Simulation summary

MACE-MPA-0 (machine-learned potential) run on W2Mo2Se6TeS, isolated sheet finished: energy of mixing from WMoSe3Te and WMoSe3S as such sheets = -2.496 meV/atom